Crystal  Space group  Theory  Result
Bi₂NiMnO₆  P2₁/c  r²SCAN+U  theoretical smallest valence-to-conduction band separation at the same k-point 1.21 eV
La₄Gd₂Pb₂C  I4/mmm  r²SCAN+rVV10, at 300 K with vibrations  mean atomic volume at T = 300 K (r²SCAN, lattice vibrations included) 28.87 Å^3/atom
TlIn3S5  C2/m  r²SCAN+rVV10  K0 44 GPa
ScRhGa₅  P4/mmm  r2SCAN meta-GGA  net spin moment 0.00 μB/atom
Hg₄CdO₅  Ama2  r²SCAN+rVV10  theoretical E_gap 1.39 eV
OsSbTe  P2₁/c  r2SCAN meta-GGA  net spin moment 0.00 μB/atom
thortveitite-type Cu₂P₂O₇  -  DFT (PBE)  maximum local magnetic moment 0.60 Bohr magnetons; Js 0.00 T; ferromagnetic stabilization energy relative to the lowest competing magnetic order -47 meV per magnetic atom
BeCrF₆  R-3  r²SCAN+U  formation enthalpy -2.85 eV/atom
Pb3Ti4F18  R-3  r2SCAN meta-GGA  cell volume per atom 15.2 Å^3/atom
Ce₃Mn₂N₆  I4/mmm  the free ion's multiplets  μ_eff (free f ion, 300 K) 2.6 Bohr magnetons
CaLaIn₄  P6₃/mmc  r2SCAN meta-GGA  mass density 6.23 g/cm³; formation energy with respect to competing phases 32 meV/atom; cohesion energy 3.20 eV/atom; DOS at the Fermi level 0.64 per eV per atom
RbAlSiO₄  P6₃  r²SCAN+rVV10  cell volume per atom 14.9 Å^3/atom